DFT results

ordered AlAs0.25Sb0.75 in P3m1 | BEEF-vdW | bulk modulus: 51 GPa